Simulation summary

## 4H-SiC [P63mc], Ga on Si's site next to Si on C's site, 4H polytype, charge 0, Cs symmetry
HSE06 at r2SCAN's lattice results
average distance between the defect Si atom and 3 neighboring Si atoms: 2.153 Å